rev-vdW-DF2 run on dissociation of adsorbed W(CO)3 into adsorbed W(CO)2 and CO on the Si-terminated (112) surface of tetragonal WSi2 (remark: this method missed its lab check) finished: energy barrier for the surface reaction from the adsorbed initial state = 0.75 eV
r²SCAN+rVV10//rev-vdW-DF2 run on CH3CHO* → CH3CO* + H* on W(110) (remark: the same calculation in rev-vdW-DF2 missed its lab check) finished: energy barrier for the surface reaction from the adsorbed initial state = 0.24 eV, saddle-point energy with respect to the gaseous reactant = -2.34 eV
rev-vdW-DF2 run on CHCO* → CHC* + O* on Ru(10-11) (remark: this method missed its lab check) finished: energy barrier for the surface reaction from the adsorbed initial state = 0.78 eV
rev-vdW-DF2 run on CH2C(O)CHC(CH)O(a) → CH2C(O)CHCO(a) + CH(a) on the rhodium (111) surface (remark: this method missed its lab check) finished: energy barrier for the surface reaction from the adsorbed initial state = 0.52 eV
optB88-vdW//rev-vdW-DF2 run on cyclo[CH(SiCl3)CHCHCHCH]* → cyclo[CH(SiCl2)CHCHCHCH]* + Cl* on the Si-terminated (111) surface of NiSi2 (remark: the same calculation in rev-vdW-DF2 missed its lab check) finished: energy barrier for the surface reaction from the adsorbed initial state = 1.36 eV, saddle-point energy with respect to the gaseous reactant = -0.21 eV
r²SCAN+rVV10//rev-vdW-DF2 run on splitting of surface-bound OH into adsorbed hydrogen and oxygen atoms on Ir(211) (remark: the same calculation in rev-vdW-DF2 missed its lab check) finished: energy barrier for the surface reaction from the adsorbed initial state = 0.99 eV
r²SCAN+rVV10//rev-vdW-DF2 run on surface reaction cyclo[CCHCHCHCH](ads) → CHCHCHCHC(ads) on PtSi(011) with Si termination (b < a < c setting) (remark: the same calculation in rev-vdW-DF2 missed its lab check) finished: energy barrier for the surface reaction from the adsorbed initial state = 2.19 eV
RPBE//rev-vdW-DF2 run on dissociation of adsorbed SiBrCl2 into SiBrCl* and Cl* on Si-terminated TaSi2(10-12) finished: energy barrier for the surface reaction from the adsorbed initial state = 0.03 eV
rev-vdW-DF2 run on splitting of chemisorbed SiO into oxygen and silicon adatoms on Mo(110) pre-covered by oxygen at 10.7 atoms/nm², simulation cell of 1.12 nm² in the surface plane (remark: this method missed its lab check on clean surfaces' barriers; the layer has a lower arrangement that the search missed; the saddle has no imaginary mode on a rigid slab; the layer rearranges into a higher form than its reference, and a lower one may exist) finished: energy barrier for the surface reaction from the adsorbed initial state = 0.70 eV, Ea of the reverse step, with the products adsorbed apart as the reference = 1.04 eV, change in transition-state energy from the clean surface, with both energies relative to the gas = 1.19 eV
optB88-vdW//rev-vdW-DF2 run on splitting of chemisorbed SiCl3F into adsorbed SiCl3 and a fluorine adatom on Si-terminated MoSi2(112) with the tetragonal structure (remark: the same calculation in rev-vdW-DF2 missed its lab check) finished: energy barrier for the surface reaction from the adsorbed initial state = 1.11 eV, saddle-point energy with respect to the gaseous reactant = 0.62 eV
RPBE//rev-vdW-DF2 run on dissociation of adsorbed AlH(CH3)2I into Al(CH3)2I* and H* on Al-terminated θ-CuAl2(001) finished: energy barrier for the surface reaction from the adsorbed initial state = 0.50 eV
r²SCAN+rVV10//rev-vdW-DF2 run on the reaction NH3* → NH2* + H* on Si-terminated C49-TiSi2(021) (axes a < c < b) (remark: the same calculation in rev-vdW-DF2 missed its lab check) finished: energy barrier for the surface reaction from the adsorbed initial state = 0.53 eV, saddle-point energy with respect to the gaseous reactant = -0.28 eV
optB88-vdW//rev-vdW-DF2 run on surface reaction NiCl(ads) → Ni(ads) + Cl(ads) on Ni/Si-terminated NiSi(111) (remark: the same calculation in rev-vdW-DF2 missed its lab check; the saddle has no imaginary mode on a rigid slab; the surface itself rearranges; the barrier may be too low, as DFT didn't follow the whole path) finished: energy barrier for the surface reaction from the adsorbed initial state = 0.61 eV
rev-vdW-DF2 run on CH2NC* -> CHNC* + H* on IrSi(011) with Si termination, in the b < a < c setting (remark: this method missed its lab check) finished: energy barrier for the surface reaction from the adsorbed initial state = 1.02 eV
RPBE//rev-vdW-DF2 run on MoO(NH2)(OH)* → MoO(NH)(OH)* + H* on the Mo/N-terminated β-Mo2N(001) surface (remark: the program warned about an electronic state) finished: energy barrier for the surface reaction from the adsorbed initial state = 1.40 eV
r²SCAN+rVV10//rev-vdW-DF2 run on breakdown of CCC already adsorbed on Si-terminated NbSi2(10-12) into C2* and adsorbed C (remark: the same calculation in rev-vdW-DF2 missed its lab check; the surface itself rearranges; the saddle has no imaginary mode on a rigid slab; the barrier may be too low, as DFT didn't follow the whole path) finished: energy barrier for the surface reaction from the adsorbed initial state = 2.19 eV
r²SCAN+rVV10//rev-vdW-DF2 run on the reaction SiHN(CH3)2* → N(CH3)2* + SiH* on Ni-terminated δ-Ni2Si(100) (axes b < a < c) (remark: the same calculation in rev-vdW-DF2 missed its lab check) finished: energy barrier for the surface reaction from the adsorbed initial state = 1.18 eV
r²SCAN+rVV10//rev-vdW-DF2 run on splitting of SiFN(CH3)2* into N(CH3)2* and SiF* on the CoSi2(111) surface with silicon as the outermost layer (remark: the same calculation in rev-vdW-DF2 missed its lab check) finished: energy barrier for the surface reaction from the adsorbed initial state = 0.43 eV
RPBE//rev-vdW-DF2 run on dissociation of adsorbed CH2OH into CHOH* and H* on Si-terminated Mo5Si3(110) (remark: the barrier may be too low, as DFT didn't follow the whole path) finished: energy barrier for the surface reaction from the adsorbed initial state = 0.56 eV
rev-vdW-DF2 run on CH3CH(C)OH(a) → CH3CHC(a) + OH(a) on the cobalt (0001) surface (remark: this method missed its lab check) finished: energy barrier for the surface reaction from the adsorbed initial state = 0.66 eV
optB88-vdW//rev-vdW-DF2 run on splitting of Al(CH3)Cl* into AlCl* and CH3* on the RuAl(100) surface with aluminum as the outermost layer (remark: the same calculation in rev-vdW-DF2 missed its lab check) finished: energy barrier for the surface reaction from the adsorbed initial state = 0.62 eV
rev-vdW-DF2 run on reaction Ti(N(CH3)2)2(Cp)* → Ti(N(CH3)2)2* + (Cp)* on Al-terminated γ-TiAl(110) (remark: this method missed its lab check; the saddle has no imaginary mode on a rigid slab; DFT didn't follow the whole path) finished: energy barrier for the surface reaction from the adsorbed initial state = 1.42 eV
rev-vdW-DF2 run on CH3(ads) → CH2(ads) + H(ads) on NiAl(110) with mixed Al/Ni termination (remark: this method missed its lab check) finished: energy barrier for the surface reaction from the adsorbed initial state = 0.87 eV
RPBE//rev-vdW-DF2 run on reaction TaH3(Cp)* → TaH2(Cp)* + H* on N-terminated ε-TaN(10-11) finished: energy barrier for the surface reaction from the adsorbed initial state = 0.57 eV
RPBE//rev-vdW-DF2 run on reaction Sc(Me-amd)3* → Sc(CH3NC(CH3)NCH2)(Me-amd)2* + H* on Al/Sc-terminated Al3Sc(111), Me-amd: N,N'-dimethylacetamidinate (remark: the reactant is unbound in this method, so this means little) finished: energy barrier for the surface reaction from the adsorbed initial state = 1.17 eV
RPBE//rev-vdW-DF2 run on the reaction CH2NH* → CH2N* + H* on Al/Co-terminated CoAl(110) finished: energy barrier for the surface reaction from the adsorbed initial state = 0.67 eV, saddle-point energy with respect to the gaseous reactant = -0.43 eV
rev-vdW-DF2 run on reaction CH3C* → CH3* + C* on Si-terminated HfSi(210) (axes b < c < a) (remark: this method missed its lab check) finished: energy barrier for the surface reaction from the adsorbed initial state = 2.00 eV
rev-vdW-DF2 run on dissociation of adsorbed CH2OH into CHOH* and H* on Al-terminated Al3Ta(110) (remark: this method missed its lab check) finished: energy barrier for the surface reaction from the adsorbed initial state = 1.55 eV
RPBE//rev-vdW-DF2 run on reaction Ti(CH3CH(CH3)O)3N* → Ti(CH3CH(CH3)O)2N* + CH3CH(CH3)O* on N/Ti-terminated TiN(100) finished: energy barrier for the surface reaction from the adsorbed initial state = 1.01 eV